Calculations on the reaction Ga(C2H5)3(g) → Ga(C2H5)2* + C2H5* (dissociative adsorption; Ga(C2H5)2 goes to the As atom and C2H5 to the In atom) at a threefold atom at the trench's edge and the dimer atom that it bears (bare In and bare As) on clean β2(2×4) reconstruction of InAs(001) (2.96 nm² surface cell) with r2SCAN+rVV10 yield a transition-state interatomic distance of the Ga–As bond made in the reaction of 2.56 Å, a transition-state interatomic distance of the C–In bond made in the reaction of 2.39 Å, a transition-state interatomic distance of the Ga–C bond broken in the reaction of 2.40 Å and a lower bound on the magnitude of the imaginary frequency at the transition state of 42 cm⁻¹.